[MS2] monoclinic CdHgMg2Te4 [Pm], neutral Mg monovacancy (site 2 of 2), cell size N_atoms = 32 (remark: doubtful: the moment doesn't fit the electron count, so bands are partly filled on this k-mesh): net spin moment of the cell = 1.234 μB, largest spin moment on one atom = 0.114 μB
[HSEsol] 2H-MoSe2 [P63/mmc], neutral H interstitial, 24-atom cell (remark: doubtful): net spin moment of the cell = 0.500 μB, largest spin moment on one atom = 0.158 μB
[PBE] monoclinic AlN6Sc2Y3 [P2/m], C at the N position (next to 2 Sc and 4 Y), 1/12 substitution (remark: doubtful): net spin moment of the cell = 0.401 μB, largest spin moment on one atom = 0.106 μB
[PBE] orthorhombic Mg2S4Sn [Pnma], Au at the Mg position (site 1 of 2), 1/8 substitution: net spin moment of the cell = 1.001 μB, largest spin moment on one atom = 0.288 μB
[LDA] rhombohedral SeTeZn2 [R3m], neutral Zn on the Se site, cell size N_atoms = 28: net spin moment of the cell = 0.000 μB, largest spin moment on one atom = 0.000 μB
[PBE+D3] GeSi5N8 [I-4], neutral N vacancy (next to 3 Si), 28-atom cell: net spin moment of the cell = 1 μB, largest spin moment on one atom = 0.470 μB
[PBE+U] tetragonal MoO6W [P4mm], vanadium at the Mo position, 1/4 substitution (remark: doubtful): net spin moment of the cell = 0.005 μB, largest spin moment on one atom = 0.000 μB
[r2SCAN] wurtzite CdTe, neutral Cd monovacancy, cell size N_atoms = 36 (remark: doubtful: the moment doesn't fit the electron count, so bands are partly filled on this k-mesh): net spin moment of the cell = 0.500 μB, largest spin moment on one atom = 0.059 μB
[PBEsol] tetragonal Cd2Te5Zn3 [I-4m2], I at the Te position (site 2 of 3), dopant: I, 20% (remark: doubtful): net spin moment of the cell = 0.337 μB, largest spin moment on one atom = 0.076 μB
[PBE] HfO2 [P42/nmc], F substituting for O, under -3% of biaxial strain in the (001) plane, 12.5% F (remark: doubtful): net spin moment of the cell = 0.254 μB, largest spin moment on one atom = 0.026 μB
[PBE+D3] Ga5AlN6 [Cm], Pb substituting for Ga (site 3 of 5), 1 in 15 (remark: doubtful): net spin moment of the cell = 0.926 μB, largest spin moment on one atom = 0.123 μB
[PBE] Zn3S2Se [P3m1], As substituting for S (site 2 of 2), 1 in 8 (remark: doubtful: the moment doesn't fit the electron count, so bands are partly filled on this k-mesh): net spin moment of the cell = 0.555 μB, largest spin moment on one atom = 0.218 μB